First-principles data

According to HSE06 ΔSCF on r2SCAN geometries, a Cd substitutional on Zr (Cd_Zr) in monoclinic ZrO2 [P21/c] (charge 0, atom: Cd with 6 O at 2.15 to 2.43 Å, part of the defect) (remark: such values missed their lab check, which had only other elements) has a Cd 3d core-level shift with respect to Cd_Zr in the -2 charge state of 0.62 eV.